Calculated properties

Crystal  Space group  System  Method  Remark  Ionization energy [eV]
tantalum tin oxide (Ta2SnO6)  C2/m  (010) slab, 5.8 Å film  r2SCAN meta-GGA  -  6.00
RhTeBr  P3m1  sheet, 1 layer  DFT-LDA  doubtful  5.35
SiTe2  P2_1/c  sheet, 1 layer  r²SCAN+rVV10  -  5.34
Sr4PbS5  I4/mmm  (100) surface, 6.3 Å film  DFT (PBEsol)  -  3.69
hafnium titanium oxide (Hf2TiO6)  P4_2/mnm  (001) slab, 9.4 Å film  r2SCAN meta-GGA  -  5.51
IrPTe(001)  P2_13  15.1 Å film  DFT (PBEsol)  -  4.98
ZnSrOTe(11-20)  P6_3mc  4.2 Å film  r²SCAN+D4  -  5.07
lithium chloride (LiCl)  P6_3/mmc  (11-20) slab, 10.6 Å film  HSE12s  -  9.01
silver aluminum sulfide (AgAlS2)  Pna2_1  (100) slab, 9.9 Å film  DFT (PBEsol)  -  6.00
SrGaSiH  P3m1  (11-20) surface, 8.3 Å film  DFT (PBEsol)  -  4.06
ZnCd5S2Se4(10-10)  P31m  18.9 Å film  r²SCAN-L  -  5.82
RaAgPoF  P4/nmm  (100) surface, 7.0 Å film  r2SCAN meta-GGA  -  3.21